Computed values

At the RPBE//rev-vdW-DF2 level, CH2 adsorbed on Ru(0001) precovered with 1.3 dmbd per nm² (1.59 nm² cell, dmbd: 2,3-dimethylbutadiene) (remark: the same calculation in rev-vdW-DF2 missed its lab check on clean surfaces; the clean surface's cell may differ in width) shows an E_ads − E_ads(clean surface), positive if weaker of 0.02 eV.
At the rev-vdW-DF2 level, SiH3N(CH3)2 adsorbed on Ni-terminated δ-Ni2Si(100) (axes b < a < c) precovered with 22.9 Ni per nm² (lateral cell area: 1.05 nm²) (remark: this method missed its lab check on clean surfaces; a pose with a barely broken bond is lower; an adsorbed state may be short-lived; it may split as it lands; the clean surface was searched harder than the layer) shows an E_ads − E_ads(clean surface), positive if weaker of 0.21 eV.
According to RPBE//rev-vdW-DF2, adsorbed MoO2Br2 on Si-terminated Mo3Si(110) carrying 7.4 pre-adsorbed Br per nm² (lateral cell area: 1.35 nm²) (remark: the same calculation in rev-vdW-DF2 missed its lab check on clean surfaces; it may split as it lands; it binds differently on the clean surface) has an E_ads − E_ads(clean surface), positive if weaker of 1.53 eV.
According to optB88-vdW//rev-vdW-DF2, N2H4* on hfac-precovered Ir(111) (1.9 hfac/nm²) (1.61 nm² cell, hfac: hexafluoroacetylacetonate) (remark: the same calculation in rev-vdW-DF2 missed its lab check on clean surfaces; the clean surface's cell may differ in width) has an E_ads − E_ads(clean surface), positive if weaker of -0.69 eV.
At the optB88-vdW//rev-vdW-DF2 level, adsorbed SiH2CH3 on the mixed Co/Si-terminated (100) surface of CoSi with an ethylcyclopentadienyl (EtCp) precoverage of 1.9 per nm² (lateral cell area: 1.56 nm²) (remark: the same calculation in rev-vdW-DF2 missed its lab check on clean surfaces; the clean surface's cell may differ in width) shows an E_ads − E_ads(clean surface), positive if weaker of -0.06 eV.
According to rev-vdW-DF2, atomic N coadsorbed with Cp on Rh(111) (Cp preadsorbed at 1.9 per nm²) (lateral cell area: 1.57 nm²) (remark: this method missed its lab check on clean surfaces; the clean surface's cell may differ in width) has an E_ads − E_ads(clean surface), positive if weaker of 0.01 eV.